## YPd2Ag3 in P6/mmm
r2SCAN results
mean Bader charge (Y): 1.83 e
mean Bader charge (Pd): -0.62 e
mean Bader charge (Ag): -0.20 e

## LaCu4GeP2 in P4/nmm
r2SCAN results
mean Bader charge (La): 1.53 e
mean Bader charge (Cu): 0.11 e
mean Bader charge (Ge): -0.32 e
mean Bader charge (P): -0.83 e

## CaLaIrCu in Amm2
r2SCAN results
mean Bader charge (Ca): 1.33 e
mean Bader charge (La): 1.34 e
mean Bader charge (Ir): -1.78 e
mean Bader charge (Cu): -0.89 e

## LaY<sub>2</sub>Fe in Pnma, No. 62
r2SCAN results
mean Bader charge (La): 0.47 e
mean Bader charge (Y): 0.90 e
mean Bader charge (Fe): -2.25 e

## KSrReH<sub>9</sub> in Pnma, No. 62
r2SCAN results
mean Bader charge (K): 0.82 e
mean Bader charge (Sr): 1.48 e
mean Bader charge (Re): 1.12 e
mean Bader charge (H): -0.38 e

## Pd7AgTe2 in I4/mmm
r2SCAN results
mean Bader charge (Pd): -0.11 e
mean Bader charge (Ag): 0.14 e
mean Bader charge (Te): 0.33 e

## KTl2TiBr6 in P-1
r²SCAN+U+rVV10 results
mean Bader charge (K): 0.84 e
mean Bader charge (Tl): 0.72 e
mean Bader charge (Ti): 1.82 e
mean Bader charge (Br): -0.68 e

## La<sub>2</sub>PdPt<sub>6</sub>B in R-3m, No. 166
r2SCAN results
mean Bader charge (La): 1.70 e
mean Bader charge (Pd): -0.35 e
mean Bader charge (Pt): -0.57 e
mean Bader charge (B): 0.38 e

## AgPd<sub>2</sub>Se<sub>4</sub> in Fd-3m, No. 227
r2SCAN results
mean Bader charge (Ag): 0.31 e
mean Bader charge (Pd): 0.33 e
mean Bader charge (Se): -0.24 e

## Tl3O4 in Fd-3m
r2SCAN results
mean Bader charge (Tl): 1.42 e
mean Bader charge (O): -1.07 e

## Ti<sub>2</sub>Nb<sub>4</sub>In<sub>3</sub>C<sub>3</sub> in C2/c, No. 15
r2SCAN results
mean Bader charge (Ti): 1.45 e
mean Bader charge (Nb): 1.22 e
mean Bader charge (In): -0.64 e
mean Bader charge (C): -1.96 e

## La<sub>5</sub>Mg in P-62m, No. 189
r2SCAN results
mean Bader charge (La): 0.08 e
mean Bader charge (Mg): -0.38 e

## Mg<sub>12</sub>PtIn<sub>3</sub> in P4/mmm, No. 123
r2SCAN results
mean Bader charge (Mg): 1.22 e
mean Bader charge (Pt): -5.11 e
mean Bader charge (In): -3.17 e

## Sc<sub>3</sub>MoB<sub>7</sub> in Cmcm, No. 63
r2SCAN results
mean Bader charge (Sc): 1.60 e
mean Bader charge (Mo): 0.77 e
mean Bader charge (B): -0.80 e

## CrPt<sub>12</sub>Sn<sub>3</sub> in P4/mmm, No. 123
r2SCAN results
mean Bader charge (Cr): 1.18 e
mean Bader charge (Pt): -0.41 e
mean Bader charge (Sn): 1.24 e

## HfRu<sub>3</sub>Al<sub>2</sub> in P4/mmm, No. 123
r2SCAN results
mean Bader charge (Hf): 1.58 e
mean Bader charge (Ru): -1.79 e
mean Bader charge (Al): 1.90 e